Simulation summary

When the gas-phase reaction Si(CH3)3(OCH3) + SiH3OH → Si(CH3)3(OSiH3) + CH3OH (second reactant: a molecular model of a lone silanol, in its smallest model; surface modeled: silica) is calculated with PW6B95-D3(BJ)//ωB97X-D3(BJ) (remark: not checked against measurements), the 298 K activation enthalpy for the singlet channel measured from the separated-reactant asymptote is 100.0 kJ/mol.